With PBEsol, we obtain for neutral O in an interstitial position in AsNaZn in P4/nmm, no. 129 (24-atom host supercell) a calculated widest gap near the Fermi level of 0.455 eV and a calculated gap between filled and empty levels of 0.455 eV.
Calculations on a neutral missing Zn atom (site 2 of 2) in MgS<sub>3</sub>Zn<sub>2</sub> in P3m1, no. 156 (biaxial ε<sub>∥</sub> = +1% in (0001) ({111} in cubic indices), 24 atoms/cell) with LDA yield a calculated widest gap near the Fermi level of 2.311 eV and a calculated gap between filled and empty levels of 0.000 eV.
Calculations on Mg2OsH6 in Fm-3m with PBE yield a calculated widest gap near the Fermi level of 3.360 eV and a calculated gap between filled and empty levels of 3.360 eV.
With LDA, we obtain for a neutral missing In atom (site 1 of 3) in AlGa<sub>4</sub>In<sub>3</sub>P<sub>8</sub> in Pm, no. 6 (32-atom host supercell) a calculated widest gap near the Fermi level of 0.547 eV and a calculated gap between filled and empty levels of 0.000 eV.
Calculations on Cd substituting for Al (site 3 of 3) in ordered In<sub>0.5</sub>Al<sub>0.5</sub>N in Cm, no. 8 (doped with 16.7% cadmium) with r2SCAN+rVV10 yield a calculated widest gap near the Fermi level of 0.907 eV and a calculated gap between filled and empty levels of 0.000 eV. In the lab, In0.5Al0.5N (alloy, wurtzite, P63mc) shows an optical gap of 2.56 eV (film, sputtered on sapphire, degenerate n-type 10^20-10^21 cm-3, Burstein-Moss shifted).
With HSE06@PBE, we obtain for ordered Ge<sub>1.5</sub>Si<sub>1.5</sub>N<sub>4</sub> in P31c, no. 159 a calculated widest gap near the Fermi level of 4.838 eV and a calculated gap between filled and empty levels of 4.838 eV.
Calculations on a neutral Al vacancy (site 1 of 4) in GaAlAs2 in P3m1 (48-atom cell) with HSE06 (remark: doubtful: the moment doesn't fit the electron count, so bands are partly filled on this k-mesh) yield a calculated widest gap near the Fermi level of 0.813 eV, a calculated gap between filled and empty levels of 0.000 eV, a net spin moment of the cell of 1.989 μB and a largest spin moment on one atom of 0.311 μB.
With r2SCAN+D4, we obtain for a neutral Bi-on-Sb antisite (site 3 of 3) in BiSb3Se6 in Cm (30-atom cell) a calculated widest gap near the Fermi level of 0.270 eV and a calculated gap between filled and empty levels of 0.270 eV.
Calculations on Ag substituting for Zn (site 5 of 5) in Mg<sub>2</sub>O<sub>7</sub>Zn<sub>5</sub> in R3m, no. 160 (on 1 of 15 sublattice sites) with r²SCAN (remark: doubtful: the moment doesn't fit the electron count, so bands are partly filled on this k-mesh) yield a calculated widest gap near the Fermi level of 1.057 eV and a calculated gap between filled and empty levels of 0.000 eV.
Calculations on calcite-type CO<sub>3</sub>Zn with LAK yield a calculated widest gap near the Fermi level of 4.381 eV and a calculated gap between filled and empty levels of 4.381 eV.
Calculations on a neutral Si vacancy in Sn3SiC4 in P-43m (32-atom cell) with HSE06 (remark: doubtful) yield a calculated widest gap near the Fermi level of 0.500 eV.
Calculations on Al substituting for Si (site 5 of 7) in Si7Ge in Cm (3.57% Al) with RPBE yield a calculated widest gap near the Fermi level of 0.237 eV and a calculated gap between filled and empty levels of 0.000 eV.